Computed values

We ran r²SCAN on Ir at the Σ17 (530)[001] symmetric tilt grain boundary in bcc Mo (one solute atom per 0.87 nm²) (remark: this method missed its lab check) and found that its segregation energy from a substitutional site in bulk Mo (negative if bound) (most stable site) is -1.35 eV.